Simulation summary

single Si adatom on diamond(111):H with every top C atom bearing one H
functional: r2SCAN+rVV10
distance to the nearest H atom (at its lowest site): 1.96 Å
height above the clean surface's outermost atom (at its lowest site): 1.97 Å
Bader charge (at its lowest site): -0.05 e
magnitude of its Hirshfeld spin moment (at its lowest site): 1.74 μB

amorphous In<sub>2</sub>O<sub>3</sub>, H atom (of a hydroxyl; nearest O at 0.985 and 1.78 Å; its O has In at 2.22 Å (which has 6 O), In at 2.25 Å (6 O), In at 2.27 Å (6 O)) at interstitial H (charge +1; as a hydroxyl; nearest metals In at 2.4 Å, In at 2.7 Å, In at 2.8 Å, In at 2.9 Å and In at 3.7 Å)
functional: LAK on r2SCAN geometries
remark: such values missed their lab check, which had only other elements; a learned potential made the glass
quadrupole coupling C_Q of ²H: 0.235 MHz
field-gradient asymmetry η: 0.01